Relaxed structures from a DFT study of Zn on C's site in C (Fd-3m)

They can include metastable forms, forms that only their symmetry keeps from distorting, and reference structures, such as a clean host or a free molecule. Many lattices were held, and may come from another functional. Learned potentials proposed many of the starting structures, and made any amorphous part.

A supercell with the defect (215 C and 1 Zn atoms), relaxed in HSE06:
216
Lattice="0 0 10.6793 0 -10.6793 0 10.6793 0 0" pbc="T T T"
C 0.585 -10.421 0.306
C 9.201 -8.272 0.31
C 4.007 -10.237 0.443
C 5.782 -8.453 0.444
C 0.444 -6.656 0.445
C 4.006 -6.673 0.445
C 7.531 -6.636 0.444
C 2.23 -4.891 0.444
C 5.776 -4.887 0.444
C 9.342 -4.888 0.443
C 0.448 -3.122 0.442
C 4.014 -3.123 0.444
C 7.56 -3.119 0.443
C 2.259 -1.375 0.443
C 9.346 -1.355 0.443
C 5.783 -1.337 0.445
C 7.563 -10.233 0.451
C 2.225 -8.457 0.451
C 3.116 -9.345 1.335
C 6.673 -9.344 1.335
Zn 10.242 -9.345 1.327
C 4.894 -7.563 1.335
C 8.419 -7.515 1.32
C 3.13 -5.769 1.336
C 6.657 -5.766 1.334
C 10.233 -5.773 1.336
C 1.338 -4.005 1.335
C 4.895 -4.005 1.335
C 8.451 -4.004 1.335
C 3.133 -2.244 1.333
C 6.66 -2.241 1.335
C 10.235 -2.237 1.334
C 1.371 -0.496 1.317
C 8.425 -0.489 1.348
C 4.895 -0.446 1.335
C 1.365 -7.52 1.351
C 2.226 -10.235 2.218
C 5.782 -10.235 2.226
C 4.006 -8.453 2.226
C 7.561 -8.453 2.219
C 5.782 -6.671 2.225
C 9.342 -6.654 2.227
C 2.255 -6.639 2.227
C 0.447 -4.888 2.228
C 4.012 -4.888 2.226
C 7.559 -4.889 2.226
C 2.231 -3.12 2.226
C 5.777 -3.121 2.226
C 9.342 -3.121 2.227
C 0.448 -1.355 2.224
C 7.534 -1.37 2.226
C 4.007 -1.338 2.224
C 9.204 -10.413 2.366
C 0.58 -8.272 2.368
C 8.439 -9.356 3.13
C 1.35 -9.329 3.131
C 4.894 -9.344 3.116
C 3.124 -7.558 3.118
C 6.674 -7.564 3.114
C 10.249 -7.516 3.15
C 1.341 -5.769 3.122
C 4.896 -5.783 3.117
C 8.452 -5.777 3.117
C 3.119 -4.004 3.117
C 6.67 -4.005 3.118
C 10.234 -4.004 3.118
C 1.337 -2.232 3.116
C 4.893 -2.226 3.116
C 8.448 -2.24 3.121
C 6.665 -0.452 3.118
C 10.221 -0.489 3.145
C 3.114 -0.445 3.113
C 0.439 -10.233 4.007
C 4.005 -10.234 4.006
C 7.544 -10.239 4.026
C 5.783 -8.454 4.006
C 9.35 -8.453 4.008
C 2.246 -8.449 4.026
C 4.009 -6.671 4.008
C 7.565 -6.674 4.004
C 0.446 -6.636 4.038
C 2.23 -4.888 4.01
C 5.784 -4.895 4.006
C 9.343 -4.889 4.011
C 0.447 -3.119 4.01
C 4.005 -3.114 4.006
C 7.56 -3.121 4.01
C 9.343 -1.37 4.035
C 2.224 -1.335 4.003
C 5.78 -1.338 4.008
C 3.124 -9.343 4.904
C 6.665 -9.345 4.904
C 10.234 -9.344 4.897
C 1.338 -7.557 4.905
C 4.896 -7.563 4.896
C 8.455 -7.564 4.895
C 3.117 -5.783 4.897
C 6.674 -5.785 4.895
C 10.235 -5.766 4.912
C 1.338 -4.004 4.899
C 4.895 -4.005 4.896
C 8.452 -4.005 4.899
C 3.115 -2.224 4.894
C 6.673 -2.226 4.897
C 10.234 -2.241 4.91
C 8.452 -0.452 4.904
C 1.334 -0.445 4.894
C 4.893 -0.446 4.896
C 2.227 -10.234 5.785
C 5.78 -10.235 5.789
C 9.344 -10.236 5.787
C 0.446 -8.453 5.788
C 4.009 -8.454 5.789
C 7.563 -8.454 5.786
C 2.228 -6.671 5.79
C 5.785 -6.674 5.784
C 9.344 -6.671 5.788
C 0.446 -4.888 5.793
C 4.006 -4.894 5.786
C 7.563 -4.895 5.785
C 2.227 -3.114 5.784
C 5.784 -3.115 5.786
C 9.344 -3.121 5.792
C 0.446 -1.337 5.786
C 4.005 -1.335 5.784
C 7.561 -1.338 5.789
C 1.336 -9.345 6.675
C 4.895 -9.345 6.674
C 8.454 -9.344 6.675
C 3.116 -7.564 6.677
C 6.673 -7.563 6.673
C 10.234 -7.563 6.675
C 1.337 -5.783 6.677
C 4.894 -5.784 6.675
C 8.452 -5.783 6.673
C 3.116 -4.005 6.674
C 6.674 -4.005 6.674
C 10.235 -4.005 6.674
C 1.337 -2.227 6.672
C 4.895 -2.225 6.674
C 8.453 -2.226 6.676
C 3.117 -0.447 6.672
C 6.673 -0.446 6.676
C 10.235 -0.446 6.674
C 0.447 -10.236 7.562
C 4.01 -10.236 7.559
C 7.563 -10.234 7.564
C 2.226 -8.455 7.564
C 5.78 -8.453 7.56
C 9.343 -8.453 7.563
C 0.445 -6.673 7.564
C 4.004 -6.674 7.565
C 7.561 -6.671 7.56
C 2.226 -4.896 7.565
C 5.784 -4.894 7.564
C 9.344 -4.888 7.557
C 0.446 -3.123 7.556
C 4.006 -3.116 7.563
C 7.563 -3.114 7.564
C 2.229 -1.339 7.559
C 5.786 -1.335 7.565
C 9.345 -1.338 7.562
C 3.125 -9.347 8.444
C 6.665 -9.343 8.445
C 8.451 -7.557 8.445
C 10.233 -5.768 8.439
C 1.338 -4.007 8.45
C 10.236 -2.244 8.437
C 1.339 -0.454 8.443
C 10.234 -9.345 8.454
C 1.333 -7.566 8.456
C 4.892 -7.563 8.453
C 3.115 -5.786 8.455
C 6.672 -5.783 8.452
C 4.895 -4.005 8.453
C 8.452 -4.004 8.45
C 3.118 -2.227 8.452
C 6.675 -2.224 8.454
C 4.897 -0.447 8.452
C 8.456 -0.445 8.455
C 2.247 -10.241 9.322
C 5.784 -10.234 9.343
C 9.352 -10.235 9.343
C 0.439 -8.457 9.344
C 4.005 -8.455 9.343
C 7.543 -8.449 9.323
C 2.223 -6.676 9.346
C 5.779 -6.671 9.341
C 9.342 -6.639 9.314
C 0.446 -4.891 9.339
C 4.005 -4.896 9.343
C 7.559 -4.888 9.339
C 2.231 -3.123 9.339
C 5.785 -3.114 9.343
C 9.344 -3.12 9.338
C 0.447 -1.375 9.31
C 4.011 -1.339 9.34
C 7.566 -1.335 9.345
C 1.352 -9.364 10.217
C 4.894 -9.345 10.233
C 8.438 -9.329 10.219
C 3.113 -7.566 10.236
C 6.664 -7.557 10.231
C 10.218 -7.52 10.205
C 1.336 -5.779 10.233
C 4.892 -5.783 10.232
C 8.447 -5.769 10.228
C 3.119 -4.007 10.231
C 6.67 -4.003 10.231
C 10.234 -4.005 10.231
C 1.343 -2.243 10.226
C 4.897 -2.227 10.232
C 8.453 -2.232 10.232
C 3.126 -0.454 10.23
C 10.253 -0.495 10.199
C 6.676 -0.445 10.235
